Si(110) with H termination away from the reaction site, reaction NH3(g) → NH2* + H* (dissociative adsorption) at two bonded surface atoms (bare Si and bare Si), 1.25 nm² surface cell / rev-vdW-DF2//r2SCAN+rVV10 (remark: r2SCAN+rVV10 missed its lab check on barriers) / energy barrier measured from the adsorbed state: 1.01 eV / relative energy of the transition state (zero = separated reactants): -0.42 eV / reverse activation energy: 1.83 eV
methylated amorphous SiO2 with 2.8 Si-CH3/nm² and 1.4 OH/nm² (model of SiOCH), reaction Ru(dmbd)(CO)3 → Ru(dmbd)(CO)2* + CO (Ru(dmbd)(CO)3 = tricarbonyl(2,3-dimethylbutadiene)ruthenium), 1.45 nm² supercell / HSE06-D3(BJ)//r2SCAN+rVV10 (remark: r2SCAN+rVV10 missed its lab check on barriers; one patch of a glass that a learned potential made; the slab may have a lower form) / reaction barrier from the adsorbed state: 1.72 eV / ΔETS (vs. separated reactants): 0.95 eV